First-principles data

| Compound | Symmetry | Case | Method | Remark | Final-state energy for H2O dissociation onto adjacent sites (r2SCAN) [eV] |
|---|---|---|---|---|---|
| CoGeU | Pnma | (1 0 1) surface | r2SCAN | on (101), next to Co and U | -2.56 |
| ordered Hf0.5Ti2.5C2 | C2/m | (1 0 1) surface | r2SCAN | on (101), next to Ti | -4.46 |